When Po3TeCl4 (Cm, monoclinic) is calculated with r²SCAN+D3(BJ), the mean distance from Po to its nearest neighbour is 2.774 Å and the mean distance from Te to its nearest neighbour is 2.461 Å.